DFT results

MgSn₂O₃ [Pmmn], neutral interstitial Mg, supercell size: 24 atoms by HSE06+D3(BJ) -> calculated max. energy gap near E_F 1.250 eV, calculated energy gap between occupied and unoccupied states 1.250 eV